DFT results

As measured, In2O4Sr (Pnma) has a band gap of 3.6 eV (tunnel structure). According to DFT-HSE06, calcium ferrite-type In2O4Sr has a calculated band gap of 3.46 eV.